Computed values

We ran HISS on O_i near the SiO2/4H-SiC(1-100) interface (0.0 Å from interface 2 inside 4H-SiC, 1 C + 1 Si bonds in charge state +1, 2 Si bonds in charge state -2) (remark: one site in one model; the defect moves or rebonds away from this site; the same calculation in HSE06 missed its lab check) and found that its position of the 0/-2 charge transition level relative to the valence-band maximum of 4H-SiC is 3.13 eV.